First-principles data

With ωB97X-D3(BJ), we obtain for the pre-reactive complex for gas-phase ligand exchange between NbHCl$_{4}$ and AlH$_{3}$ to form NbH$_{2}$Cl$_{3}$ and AlH$_{2}$Cl (total electron spin 0) an Al–Cl distance (bond formed in the reaction) of 3.29 Å and an Al-Cl MBO (bond formed on reaction) of 0.02.
With ωB97X-D3(BJ), we obtain for the reactant complex of the gas-phase ligand exchange AlHCl2 + AlH3 → AlH2Cl + AlH2Cl (total electron spin 0) an Al–Cl distance (bond formed in the reaction) of 3.99 Å and an Al-Cl MBO (bond formed on reaction) of 0.00.